compound & symmetry & theory & result \\
\hline
cubic Ba$_2$LaPtO$_6$ & Fm$\bar{3}$m, cubic & r2SCAN & plasma frequency ω$_p$ 1.54 eV; v$_F$,rms 1.71 ×10⁵ m/s; product of resistivity and mean free path 37.6 ×10⁻¹⁶ Ω m²; spin polarization of the current -100 % \\
RbLaTiS4 & P21/m & HSE06 & computed E$_g$ (direct) 3.19 eV; computed E$_g$ (with SOC) 3.13 eV \\